Calculated properties

We ran DFT (PBEsol) on a (100) film of RuCuAl4 (≈12 Å thick, Al → Ni substitution at the outermost Al sites) and found that its average nearest-neighbor distance is 2.368 Å, its separation of the outermost nuclei along the surface normal is 8.983 Å and its nearest-neighbor distance between a substituted site and the rest of the film is 2.262 Å.